First-principles data

TM predicts that Ir5Nb3Ta (Imm2, #44) (remark: doubtful: the cells may differ in a second way, such as a distortion that only some of them made, so their differences needn't come from the stated change) has a density of states N(E) averaged over approximately EF ± 0.4 eV of 0.622 states/eV per atom. WC gives the Bi2FeF8 (001) surface (C2/m, #12) (8.8 Å thick film) (remark: doubtful: it includes the strain energy of another functional's geometry) a specific surface energy of 0.56 J/m^2.